compound  space group  method  result
SrSiTeO6  P312  r2SCAN  Sr-projected mean phonon frequency 133 1/cm; Si-projected mean phonon frequency 490 1/cm; Te-projected mean phonon frequency 267 1/cm; O-projected mean phonon frequency 505 1/cm
Ta6Zn7  R-3m  r2SCAN  Ta-projected mean phonon frequency 129 1/cm; Zn-projected mean phonon frequency 185 1/cm
Cu2SnSeS2  Cmc2_1  r2SCAN  first moment of the normalized phonon density of states 170 1/cm; equivalent Debye temperature for the first phonon frequency moment 325 K; maximum phonon gap 43 1/cm; vibrational zero-point energy 31.6 meV per atom; cv at 298 K 0.359 kJ/(kg K)
matlockite-type BaIF  P4/nmm  r2SCAN+rVV10  Ba-projected mean phonon frequency 94 1/cm; I-projected mean phonon frequency 74 1/cm; F-projected mean phonon frequency 213 1/cm
FeCo4Al5  P4/mmm  r2SCAN  Fe-projected mean phonon frequency 210 1/cm; Co-projected mean phonon frequency 231 1/cm; Al-projected mean phonon frequency 328 1/cm
Cs2LiRuCl6  P-3m1  r2SCAN+rVV10  Cs-projected mean phonon frequency 56 1/cm; Li-projected mean phonon frequency 263 1/cm; Ru-projected mean phonon frequency 189 1/cm; Cl-projected mean phonon frequency 173 1/cm
YMgCu4  F-43m  r2SCAN  Y-projected mean phonon frequency 138 1/cm; Mg-projected mean phonon frequency 223 1/cm; Cu-projected mean phonon frequency 149 1/cm
O3-type NaVS2  -  r2SCAN  first moment of the normalized phonon density of states 208 1/cm; equivalent Debye temperature for the first phonon frequency moment 399 K; maximum phonon gap 0 1/cm; vibrational zero-point energy 38.7 meV per atom; cv at 298 K 0.660 kJ/(kg K)
Sr10(PO4)6S  P-3  r2SCAN  Sr-projected mean phonon frequency 135 1/cm; P-projected mean phonon frequency 640 1/cm; O-projected mean phonon frequency 481 1/cm; S-projected mean phonon frequency 208 1/cm
Ga2Al2GeO8  C2/m  r2SCAN  Ga-projected mean phonon frequency 264 1/cm; Al-projected mean phonon frequency 416 1/cm; Ge-projected mean phonon frequency 284 1/cm; O-projected mean phonon frequency 521 1/cm
BiAuO2  P2_1/m  r2SCAN+rVV10  Bi-projected mean phonon frequency 105 1/cm; Au-projected mean phonon frequency 99 1/cm; O-projected mean phonon frequency 396 1/cm
Ba2RuOF6  Cc  r2SCAN  first moment of the normalized phonon density of states 252 1/cm; equivalent Debye temperature for the first phonon frequency moment 483 K; maximum phonon gap 227 1/cm; vibrational zero-point energy 46.8 meV per atom; cv at 298 K 0.425 kJ/(kg K)